(2×1)-reconstructed Si(100) surface with one Cl per dimer atom, of which 3.4 per nm² are then replaced with F, recoil ejection of SiF from the surface, kick along the outward normal to the group SiF as a whole, which has 3 Si-Si bonds to the surface and whose Si lies 1.93 Å below the highest atom, 1.18 nm² cell at 0 K / r2SCAN molecular dynamics (remark: this method missed its lab check on differences between elements' cohesive energies; the threshold for a recoil of one of its atoms alone could be quite different) / threshold energy for recoil ejection 7.88 eV / threshold recoil energy / frozen-atom removal energy 1.25